DFT results

PbBe₂Zr₂ (space group #127), (210) surface plane by DFT (r2SCAN) → surface energy 1.6 J m⁻²
Cu₅Sm₄P₇ (space group #121), (101) surface plane by DFT (r2SCAN) → surface energy 0.9 J m⁻²
Bi₄Ag₃La₃ (space group #220), (411) surface plane by DFT (r2SCAN) (remark: may be polar) → surface energy 0.9 J m⁻²
GdCa₂O₃ (space group #164), (101̄2) surface plane by DFT (r2SCAN) → surface energy 0.8 J m⁻²
VTiI₆ (space group #146), (101̄7) surface plane by DFT (r2SCAN) (remark: may be polar) → surface energy 0.1 J m⁻²
In₅As₃S₃ (space group #25), (110) surface plane by DFT (r2SCAN) → surface energy 0.6 J m⁻²
β-lead(II) tellurite, (100) surface plane by r2SCAN+rVV10 → surface energy 0.4 J m⁻²
Hf₂YN₃ (space group #164), (0001) surface plane by DFT (r2SCAN) → surface energy 2.2 J m⁻²
Rh₃SmSi₂ (space group #191), (213̄1) surface plane by DFT (r2SCAN) → surface energy 1.9 J m⁻²
Mg₁₆S₁₅Cl (space group #217), (321) surface plane by DFT (r2SCAN) → surface energy 0.7 J m⁻²
BiK₃O₄ (space group #2), (101) surface plane by DFT (r2SCAN) → surface energy 0.4 J m⁻²
ZrHf₄N₆ (space group #63), (025) surface plane by DFT (r2SCAN) → surface energy 1.9 J m⁻²
chalcopyrite SnBeP₂, (102) surface plane by DFT (r2SCAN) → surface energy 1.0 J m⁻²
Bi₂Ba₃O₈ (space group #166), (011̄5) surface plane by DFT (r2SCAN) (remark: perhaps lowered by a distortion) → surface energy 0.5 J m⁻²
AlAgSc₂ (space group #123), (102) surface plane by r2SCAN+rVV10 → surface energy 1.4 J m⁻²
MnPt₂Si (space group #62), (210) surface plane by DFT (r2SCAN) (remark: perhaps lowered by a distortion) → surface energy 1.5 J m⁻²
orthorhombic lithium gallium sulfide, (120) surface plane by DFT (r2SCAN) → surface energy 0.6 J m⁻²
Ir₇Sc₄Ge₆ (space group #229), (100) surface plane by DFT (r2SCAN) → surface energy 2.1 J m⁻²
Sc3TaRu4 (space group I4/mmm), (116) surface by DFT (r2SCAN) → surface energy 2.5 J m⁻²
FeCo3Al2 (space group P-3m1), (11-20) surface by DFT (r2SCAN) → surface energy 2.4 J m⁻²
Sm2BeGa2O7 (space group P-421m), (100) surface by DFT (r2SCAN) → surface energy 1.3 J m⁻²
HgCd3S4 (space group P-43m), (100) surface by r2SCAN+rVV10 → surface energy 0.5 J m⁻²
cubic rhodium monosilicide (space group #198), (210) surface plane by DFT (r2SCAN) → surface energy 1.7 J m⁻²
Al₅Sr (space group #191), (303̄1) surface plane by r2SCAN+rVV10 → surface energy 1.0 J m⁻²